Formula; Theory; Result
the insertion of CCl(SH) into H3C-GeH3; CCSD(T) at the basis limit; "barrier to insertion 93.56 kJ/mol; ΔE_r -250.43 kJ/mol; triplet energy of the inserting species relative to its singlet 101.82 kJ/mol"
the insertion of SiH(OH) into H3Si-SiH3; CCSD(T) at the basis limit; "barrier to insertion 36.83 kJ/mol; ΔE_r -165.06 kJ/mol; triplet energy of the inserting species relative to its singlet 169.08 kJ/mol"
CF(OH) insertion into H₃Si-SnH₃; OrbMol (a learned potential, on PBE0 structures); "barrier to insertion 82.48 kJ/mol; ΔE_r -130.85 kJ/mol; triplet energy of the inserting species relative to its singlet 247.77 kJ/mol"
the insertion of Ga(NH2) into H3Si-SiH3; OrbMol (a learned potential, on PBE0 structures); "barrier to insertion 150.69 kJ/mol; ΔE_r -58.90 kJ/mol"